DFT results

Compound & Space group & Case & Method & Remark & Result \\
\hline
Sn2AuZr6 & P31m, no. 157 & neutral tin antisite on the zirconium site (Sn_Zr) (4-fold site), 27-atom host supercell, chemical potentials taken from the elemental phases & DFT (LDA) & doubtful: it includes the strain energy of another functional's geometry & formation energy 0.01 eV \\
Ti3Si4C7 & R3m, no. 160 & aluminum substituting for silicon (Al_Si) (site 4 of 4), 8.33% Al substitution & DFT-r2SCAN & - & lattice constant a 3.174 angstrom; unit cell dimension c 55.83 angstrom; average distance from the impurity site to the 4 nearest atoms 2.028 angstrom; per-atom volume change ΔV/V0 0.907 % \\
ilmenite-type ZnGeO3 & R-3 & As substituting for Ge, 1 in 8 & DFT-r2SCAN & - & energy of substitution 3.36 eV \\
ScY3Mg2 & P4/mmm, no. 123 & neutral yttrium antisite on the scandium site (Y_Sc), 54-atom host supercell, chemical potentials taken from the elemental phases & DFT-r2SCAN & - & formation energy 0.07 eV \\